Computed values

We ran r²SCAN on strontium rhodium iridium phosphide (SrRhIrP2) in I-4m2 and found that its plasma frequency ωp is 4.46 eV, its root-mean-square Fermi velocity is 6.06 ×10⁵ m/s, its λ × ρ0 is 15.5 ×10⁻¹⁶ Ω m², its smallest intraband plasma frequency is 4.40 eV, its maximum plasma frequency is 4.49 eV and its resistivity × MFP along the best axis is 15.3 ×10⁻¹⁶ Ω m². We ran r2SCAN+rVV10 on Ca3MgNi2 in C2/m and found that its bare Drude plasma energy is 3.03 eV, its minimum unscreened plasma energy over polarizations is 2.72 eV, its lowest plasmon excitation energy is 10.02 eV, its plasmonic FOM (−Re ε/Im ε) at 633 nm is 0.59, its fraction of incident sunlight absorbed by an opaque specimen is 37 % and its VLT (10 nm film) is 44 %. We ran HSE on Cd2Br3F in C2/m and found that its calculated Eg^dir is 4.08 eV and its calculated energy gap including spin-orbit interaction is 4.00 eV. We ran HSE on thallium protactinium plutonium sulfide (Tl2PaPu2S6) in C2/m and found that its calculated Eg^dir is 2.06 eV. When the Eu-Ac-Pd compound EuAcPd4 in F-43m is calculated with r²SCAN, the Eu 5d orbital occupancy per atom is 1.6, the band center ε_5d − EF of occupied Eu states is -2.89 eV, the Eu 4f orbital occupancy per atom is 6.9, the band center ε_4f − EF of occupied Eu states is -0.34 eV, the Ac 6d orbital occupancy per atom is 2.1 and the band center ε_6d − EF of occupied Ac states is -2.80 eV. When magnesium protactinium bromide (MgPaBr6) in C2/m is calculated with r2SCAN+rVV10 shifted to the HSE06 gap, the photon energy at which the direct absorption coefficient reaches 1 μm⁻¹ is 4.56 eV, the calculated absorption threshold measured from the band-gap energy is 1.31 eV, the photon energy at which the direct absorption coefficient reaches 10 μm⁻¹ is 5.56 eV, the absorption coefficient at 589 nm from direct transitions is 0.00 per μm and the limiting efficiency of a 0.5-micrometre-thick solar cell based on the direct absorption spectrum is 0.4 %. When the Sc-Nb-Ru compound ScNbRu2 in Fm-3m is calculated with r²SCAN, the minimum niobium–ruthenium bond distance d_min is 2.74 Å and the minimum scandium–ruthenium bond distance d_min is 2.74 Å. We ran r²SCAN on V3Mn in Pm-3n and found that its small-sphere absorption in water over the 400–700 nm range is 12 μm²/μm³ and its small-sphere absorption in water over the 700–1350 nm range is 2.8 μm²/μm³. When GaTe in C2/m is calculated with r2SCAN+rVV10, the effective hole mass for density of states calculations is 0.40 m_0, the NV (300 K) is 6.4e+18 per cm³ and the valence-band separation Ev1 − Ev2 is 0.95 eV. When the Ti-V-Rh compound Ti2VRh5 in Pbam is calculated with r²SCAN, the reflectance at 450 nm is 61 %, the reflectance at 550 nm is 57 %, the reflectance at 633 nm is 58 % and the reflectance at 650 nm is 58 %. When the Sr-Cu-Zn-Ga compound Sr2Cu3ZnGa4 in P-4m2 is calculated with r²SCAN, the plasma frequency ωp is 5.49 eV, the root-mean-square Fermi velocity is 7.03 ×10⁵ m/s, the λ × ρ0 is 11.9 ×10⁻¹⁶ Ω m², the smallest intraband plasma frequency is 4.26 eV, the maximum plasma frequency is 6.01 eV and the resistivity × MFP along the best axis is 9.74 ×10⁻¹⁶ Ω m². We ran r²SCAN on aluminum chromium selenide (AlCrSe3) in Pnma and found that its NV (300 K) is 2.9e+20 per cm³, its E(VB) − E(VB−1) in the spin channel of the valence-band maximum is 0.00 eV and its absolute VBM↑–VBM↓ separation is 0.08 eV. We ran r²SCAN on the Ca-Pd-Au compound Ca5Pd2Au in I4/mcm and found that its bare Drude plasma energy is 2.81 eV, its minimum unscreened plasma energy over polarizations is 2.70 eV, its lowest plasmon excitation energy is 9.81 eV, its plasmonic FOM (−Re ε/Im ε) at 633 nm is 0.72, its fraction of incident sunlight absorbed by an opaque specimen is 38 % and its VLT (10 nm film) is 43 %. When the Pd-Cu-Al compound Pd3CuAl in Cmcm is calculated with r²SCAN, the ε1 at 633 nm is -7.6 and the imaginary permittivity ε″ at 633 nm is 15. We ran r²SCAN on the Nb-W-Mo compound Nb2W3Mo in Imma and found that its Nb 4d orbital occupancy per atom is 4.3, its band center ε_4d − EF of occupied Nb states is -2.34 eV, its W 5d orbital occupancy per atom is 4.9, its band center ε_5d − EF of occupied W states is -2.34 eV, its Mo 4d orbital occupancy per atom is 5.2 and its band center ε_4d − EF of occupied Mo states is -2.65 eV. We ran r²SCAN on strontium rhodium ruthenium oxide (Sr8Rh3RuO16) in I-4 and found that its mean atomic volume is 13.7 Å³ per atom. We ran r²SCAN on Ni3Sb2Se2 in C2/m and found that its minimum nickel–selenium bond distance d_min is 2.30 Å and its minimum nickel–antimony bond distance d_min is 2.62 Å. When Cr4Ga2CN in P-3m1 is calculated with r²SCAN, the plasma frequency ωp is 1.85 eV, the root-mean-square Fermi velocity is 1.73 ×10⁵ m/s, the λ × ρ0 is 28.3 ×10⁻¹⁶ Ω m², the smallest intraband plasma frequency is 1.41 eV, the maximum plasma frequency is 2.04 eV and the resistivity × MFP along the best axis is 23.6 ×10⁻¹⁶ Ω m². When La6Sb2As3Se in C2/m is calculated with r2SCAN+rVV10, the average Bader charge of La is 1.63 e, the average Bader charge of Sb is -1.60 e, the average Bader charge of As is -1.73 e and the average Bader charge of Se is -1.40 e. When ScMg3Cu4 in P4/mmm is calculated with r²SCAN, the Sc 3d orbital occupancy per atom is 2.1, the band center ε_3d − EF of occupied Sc states is -1.97 eV, the Cu 3d orbital occupancy per atom is 9.8 and the band center ε_3d − EF of occupied Cu states is -3.21 eV. When thallium lead neptunium bromide (TlPb2NpBr8) in P2/m is calculated with r2SCAN+U, the average Bader charge of Tl is 0.71 e, the average Bader charge of Pb is 1.24 e, the average Bader charge of Np is 2.01 e and the average Bader charge of Br is -0.65 e. When TlHfH2Cl8 in C2/m is calculated with r2SCAN+rVV10, the electric field gradient (EFG) Vzz at thallium nuclei is 13.5 ×10²¹ V/m², the asymmetry parameter η of the Tl EFG tensor is 0.81, the electric field gradient (EFG) Vzz at hafnium nuclei is -12.6 ×10²¹ V/m², the asymmetry parameter η of the Hf EFG tensor is 0.15, the absolute value of eQV_zz/h at the hafnium nucleus is 1024 MHz and the Hf NQR frequency ν_NQR (highest line) is 219 MHz. We ran r²SCAN on Na6AgCl8 in Fm-3m and found that its interband imaginary permittivity ε″ at 3 eV is 1.2 and its interband imaginary permittivity ε″ at 5 eV is 0.00. When cesium gadolinium chloride (Cs3Gd2Cl9) in P-3m1 is calculated with HSE, the calculated Eg^dir is 5.92 eV. When the Mg-Au-In compound Mg4AuIn3 in P4/mmm is calculated with r²SCAN, the avg. Bader vol. (Mg) is 7.4 Å³, the avg. Bader vol. (Au) is 32.9 Å³ and the avg. Bader vol. (In) is 36.5 Å³. When Ba4OBr6 in P63mc is calculated with r2SCAN+rVV10, the bulk modulus B is 31 GPa. When Rb3Mn2Cl4F3 in Imm2 is calculated with r2SCAN+U, the avg. Bader vol. (Rb) is 26.5 Å³, the avg. Bader vol. (Mn) is 10.9 Å³, the avg. Bader vol. (Cl) is 31.6 Å³ and the avg. Bader vol. (F) is 16.5 Å³. We ran r2SCAN+rVV10 on magnesium gallium aluminum selenide (MgGaAlSe4) in I-4 and found that its bulk modulus B is 40 GPa. We ran r²SCAN on molybdenum indium gallium carbide (Mo4InGaC2) in P-6m2 and found that its N_4d(EF) of Mo in states/(eV·Mo atom) is 0.92, its N_5s(EF) of In in states/(eV·In atom) is 0.094, its N_5p(EF) of In in states/(eV·In atom) is 0.17, its N_4s(EF) of Ga in states/(eV·Ga atom) is 0.082, its N_4p(EF) of Ga in states/(eV·Ga atom) is 0.20 and its N_2p(EF) of C in states/(eV·C atom) is 0.12. We ran r²SCAN on CaCuSi in Imm2 and found that its Cu 3d orbital occupancy per atom is 9.8, its band center ε_3d − EF of occupied Cu states is -3.23 eV, its Si 3p orbital occupancy per atom is 3.8 and its band center ε_3p − EF of occupied Si states is -2.43 eV. We ran r2SCAN+rVV10 on C3H2N6O2 in P212121 and found that its me* along a is 6.5 m_0 and its electron effective mass me* along the c direction is 28 m_0. When La2Mo2Si2C in C2/m is calculated with r²SCAN, the 11 component of the elastic stiffness tensor in Voigt notation is 216 GPa, the 12 component of the elastic stiffness tensor in Voigt notation is 102 GPa, the 13 component of the elastic stiffness tensor in Voigt notation is 57.3 GPa, the 22 component of the elastic stiffness tensor in Voigt notation is 167 GPa, the 23 component of the elastic stiffness tensor in Voigt notation is 70.6 GPa and the 33 component of the elastic stiffness tensor in Voigt notation is 190 GPa.